Simulation summary

[PBEsol] Zr6P2O (C2/m), neutral Zr vacancy (15-fold site), 27-atom cell: largest shift of a host atom = 0.102 Å
[LDA] Sc2In2GaN5 (R3m), neutral O interstitial, 30-atom cell: largest shift of a host atom = 0.576 Å
[PBEsol] InGa₄AlSb₆ (R3), neutral Cu interstitial defect, 24-atom simulation cell: largest shift of a host atom = 0.124 Å
[PBEsol] w-boron nitride (P6₃mc), neutral N self-interstitial, 36-atom simulation cell: largest shift of a host atom = 0.612 Å